Si2 Ti1 V1 (space group Pmm2), ε_biax = +1.2% in the (010) plane by MACE-MPA-0 (machine-learned potential) -> energy relative to the unstrained cell 1.981 meV/atom, mean in-plane stress, positive in tension 1.910 GPa
Zn2NCl (space group R3m), -1% biaxial strain in the (0001) plane by PBE+D3(BJ) -> energy relative to the unstrained cell 2.288 meV/atom, mean in-plane stress, positive in tension -2.080 GPa
FePtPd2Ni4 (space group Pmm2), +1% biaxial strain in the (010) plane, other dimensions held by PET-OMat-S (machine-learned potential) -> energy relative to the unstrained cell 3.158 meV/atom, mean in-plane stress, positive in tension 3.854 GPa
Ti3MoN2 (space group Imm2), -1% biaxial strain in the (100) plane by r²SCAN -> energy relative to the unstrained cell 1.564 meV/atom, mean in-plane stress, positive in tension -2.133 GPa
ordered Al1.5Ga0.5S3 (space group R3), uniaxially strained by +2.25% along [0001] by GGA-PBE -> energy relative to the unstrained cell 4.110 meV/atom, uniaxial stress, positive in tension 3.293 GPa
Bi4 Ca2 Hf1 Mn1 (space group P-4m2), +1.5% (001) biaxial strain, out-of-plane dimension fixed by SevenNet-0 (machine-learned potential) -> energy relative to the unstrained cell 4.165 meV/atom, mean in-plane stress, positive in tension 1.493 GPa
Ag2 Cu7 Ni1 Pt2 (space group Pmmm), ε_biax = -1.2% in the (001) plane by GGA-PBE -> energy relative to the unstrained cell 1.640 meV/atom, mean in-plane stress, positive in tension -1.539 GPa
ordered Ga0.2Al0.8Sb (space group Imm2), +1.5% (100) biaxial strain, out-of-plane dimension fixed by GGA-PBEsol -> energy relative to the unstrained cell 5.036 meV/atom, mean in-plane stress, positive in tension 1.814 GPa
Co2 Ni1 Ru1 Si8 (space group C2/m), +1% (010) biaxial strain, out-of-plane dimension fixed by GGA-PBE -> energy relative to the unstrained cell 3.010 meV/atom, mean in-plane stress, positive in tension 3.492 GPa
h-BN (space group P63/mmc), -2% biaxial strain in the (0001) plane by GFN1-xTB (tight binding) -> energy relative to the unstrained cell 26.39 meV/atom, mean in-plane stress, positive in tension -24.09 GPa
ordered Ge1.5Si1.5N4 (space group R3), ε_biax = -1.6% in the (10-10) plane by PET-OMat-S (machine-learned potential) -> energy relative to the unstrained cell 7.561 meV/atom, mean in-plane stress, positive in tension -7.192 GPa
Cu1 Ga1 Se1 Te1 (space group I212121), ε_biax = +2% in the (001) plane by revPBE -> energy relative to the unstrained cell 4.094 meV/atom, mean in-plane stress, positive in tension 1.168 GPa
S4 Ta1 W1, atomically thin sheet, ε_biax = +3% in plane by PET-OMAD-S (machine-learned potential) -> energy relative to the unstrained cell 24.58 meV/atom, mean in-plane stress, positive in tension 4.172 N/m
S8 Sn1 Ti1 Zr2 (space group C2/m), ε_biax = +1.6% in the (100) plane by GGA-PBE -> energy relative to the unstrained cell 2.260 meV/atom, mean in-plane stress, positive in tension 0.933 GPa
Al4 In1 N6 Sc1 (space group Cm), ε_biax = +3% in the (001) plane by CHGNet 0.3.0+D3(BJ) (machine-learned potential) -> energy relative to the unstrained cell 14.92 meV/atom, mean in-plane stress, positive in tension 6.089 GPa
FeCo2Ni4Au (space group Pmm2), +1% biaxial strain in the (100) plane by MACE-MPA-0 (machine-learned potential) -> energy relative to the unstrained cell 1.694 meV/atom, mean in-plane stress, positive in tension 2.181 GPa
wurtzite magnesium telluride, ε_biax = +2% in the (0001) plane by DFT-LDA -> energy relative to the unstrained cell 4.696 meV/atom, mean in-plane stress, positive in tension 1.177 GPa
KLaSn2O6 (space group P4/mmm), +0.8% biaxial strain in the (100) plane by GGA-PBEsol -> energy relative to the unstrained cell 1.574 meV/atom, mean in-plane stress, positive in tension 2.606 GPa
C15 MgZn2 (space group Fd-3m), -3% biaxial strain in the (001) plane by GGA-PBE (remark: doubtful) -> energy relative to the unstrained cell 15.24 meV/atom
Zr3GeO8 (space group I-42m), +1% uniaxial strain along [100], other dimensions held by SevenNet-l3i5+D3(BJ) (machine-learned potential) -> energy relative to the unstrained cell 1.119 meV/atom, uniaxial stress, positive in tension 3.228 GPa
Au1 Pt1 (space group P-6m2), +2.25% (0001) biaxial strain, out-of-plane dimension fixed by EAM (force field) -> energy relative to the unstrained cell 20.86 meV/atom, mean in-plane stress, positive in tension 8.400 GPa
As1 In6 P5 (space group Cm), +2% strain along [001], no Poisson relaxation by GGA-PBEsol -> energy relative to the unstrained cell 3.146 meV/atom, uniaxial stress, positive in tension 2.230 GPa
Cu2 Ga1 In1 Se4 (space group I-4), ε_biax = -1.2% in the (001) plane by PBE0 (remark: doubtful: it includes the strain energy of another functional's geometry) -> energy relative to the unstrained cell 4.425 meV/atom
ordered Ge0.5Si1.5C3 (space group Cm), ε_biax = +1% in the (001) plane by MACE-MPA-0 (machine-learned potential) (remark: doubtful: this method may have relaxed the cell to another structure than the given one) -> energy relative to the unstrained cell 1.231 meV/atom, mean in-plane stress, positive in tension 1.873 GPa